Formula	System	Functional	EA [eV]
NbOBrI	isolated sheet, +1.5% biaxial strain in its plane	LAK	4.56